Simulation summary

| formula | symmetry | case | functional | remark | E_form [eV per atom] |
|---|---|---|---|---|---|
| K2AlBZrO6 | R3m, #160 | - | MACE-MPA-0 (machine-learned potential) | - | -2.69 |
| GeSc2Se2Te2 | Imm2, #44 | - | r²SCAN | doubtful: it includes the strain energy of another functional's geometry | -1.09 |
| WRuO4 | Cmmm, #65 | - | GGA-PBEsol | - | -1.62 |
| Ta2Rh2TeS7 | - | 2D sheet | RPBE | doubtful: it includes the strain energy of another functional's geometry | -0.74 |
| silver hydrogen fluoride | R-3m, #166 | - | r²SCAN | doubtful: it includes the strain energy of another functional's geometry | -1.41 |
| Li2Ga2AlGe | P1, #1 | - | r2SCAN+rVV10 | doubtful: it includes the strain energy of another functional's geometry | -0.23 |
| Zr2Au | I4/mmm, #139 | - | DFT-LDA | doubtful: it includes the strain energy of another functional's geometry | -0.41 |
| InAlO3 | Cm | - | GGA-PBE | - | -2.09 |
| Sr4Li4Al3Sn | P3m1 | - | SevenNet-l3i5 (machine-learned potential) | - | -0.18 |
| ThPt3 | P6_3/mmc, #194 | - | r²SCAN | - | -1.14 |
| Pt2GeSi | Pmc2_1, #26 | - | GGA-PBEsol | - | -0.60 |
| Li3PS2Se2 | P-42_1m, #113 | - | GGA-PBE | - | -0.86 |